According to DFT (r2SCAN), Ca2La2Ru [P2/m] has a unit-cell parameter a of 5.454 angstrom, a unit cell dimension b of 5.450 angstrom and a unit-cell edge length c of 5.996 angstrom.